Calculations on indium gallium aluminum arsenide (In4GaAl3As8) (space group P-4m2) with GGA-PBEsol yield a computed Eg (direct) of 0.421 eV.
With r²SCAN, we obtain for lithium silver titanium sulfide (Li2Ag2TiS4) (space group C222) a softest optical mode frequency at q = 0 (negative if unstable) of -155.7 1/cm, a direction-averaged optical dielectric constant of 4.492 and a static refractive index n(0) averaged over directions of 2.119.
Calculations on Sb3GaP4 (space group P3m1) with WC yield a computed energy band gap of 0.35 eV.
Calculations on Al5P3As2 (space group I-4m2) with GGA-PBEsol yield a static refractive index n(0) averaged over directions of 2.966.
With rev-vdW-DF2, we obtain for Ti3Pt3GeSi2 (space group Imm2) an E_form of -0.91 eV per atom.
With GGA-PBEsol, we obtain for Al4Sb3As (space group P2_1) a B0 of 56 GPa.
Calculations on hafnium tantalum vanadium carbide (Hf2Ta3VC6) (space group P3m1) with BLYP yield a DOS within ~0.4 eV of EF of 0.317 states/eV per atom.
Calculations on calcium magnesium hydride (CaMg2H6) (space group P4/mmm) ((110)-plane biaxial strain: +1.6%) with GGA-PBEsol yield a cell volume per atom of 11.9 Å³/atom.